formula, symmetry, method, result
orthorhombic GdCu6, "Pnma, #62", r²SCAN, minimum Cu–Cu interatomic distance 2.42 Å; distance between the nearest gadolinium and copper atoms 2.84 Å
triclinic TlFeBr5, "P-1, #2", r²SCAN+U+rVV10, distance between the nearest iron and bromine atoms 2.32 Å; distance between the nearest thallium and bromine atoms 2.52 Å
orthorhombic Ni3Si2, "Pnma, #62", r²SCAN, distance between the nearest nickel and silicon atoms 2.26 Å
Ag13Au3, Amm2, r²SCAN, distance between the nearest silver and gold atoms 2.89 Å; minimum Ag–Ag interatomic distance 2.90 Å
orthorhombic MnAu3, "Pmmn, #59", r²SCAN, minimum Au–Au interatomic distance 2.83 Å; distance between the nearest manganese and gold atoms 2.85 Å
monoclinic TeSe3O9, "Cc, #9", r²SCAN, distance between the nearest selenium and oxygen atoms 1.61 Å; distance between the nearest tellurium and oxygen atoms 1.80 Å
hexagonal MgInGa, "P-62m, #189", r²SCAN, distance between the nearest magnesium and gallium atoms 2.77 Å; distance between the nearest indium and gallium atoms 2.90 Å
orthorhombic Ti3Pt3Zn2, "Immm, #71", r²SCAN, distance between the nearest platinum and zinc atoms 2.66 Å; distance between the nearest titanium and platinum atoms 2.72 Å; minimum Ti–Ti interatomic distance 2.73 Å
cubic HfRuRhIn, "F-43m, #216", r²SCAN, distance between the nearest hafnium and rhodium atoms 2.78 Å; distance between the nearest ruthenium and indium atoms 2.78 Å
langasite-type strontium tantalum gallium silicate, -, r²SCAN, distance between the nearest silicon and oxygen atoms 1.60 Å; distance between the nearest gallium and oxygen atoms 1.83 Å; distance between the nearest tantalum and oxygen atoms 1.98 Å; distance between the nearest strontium and oxygen atoms 2.51 Å
hexagonal Y3NiPt2Pb3, "P-62m, #189", r²SCAN, distance between the nearest nickel and lead atoms 2.74 Å; distance between the nearest platinum and lead atoms 2.92 Å; distance between the nearest yttrium and platinum atoms 3.03 Å
cubic Nb6InSb, "Pm-3, #200", r²SCAN, minimum Nb–Nb interatomic distance 2.61 Å; distance between the nearest niobium and antimony atoms 2.95 Å; distance between the nearest niobium and indium atoms 2.97 Å
orthorhombic Cs2NaScBi2, "Ibam, #72", r²SCAN+rVV10, distance between the nearest scandium and bismuth atoms 2.95 Å; distance between the nearest sodium and bismuth atoms 3.25 Å; distance between the nearest cesium and sodium atoms 3.97 Å
Ba6Rh2Pt, P-31m, r²SCAN, distance between the nearest barium and rhodium atoms 3.07 Å; distance between the nearest barium and platinum atoms 3.21 Å
hexagonal BaW6O18, "P6mm, #183", r²SCAN+U, distance between the nearest tungsten and oxygen atoms 1.88 Å; distance between the nearest barium and oxygen atoms 2.92 Å
tetragonal Sr2Rh3AgSn4, "P-4m2, #115", r²SCAN, distance between the nearest rhodium and tin atoms 2.61 Å; distance between the nearest silver and tin atoms 2.71 Å; distance between the nearest strontium and rhodium atoms 3.50 Å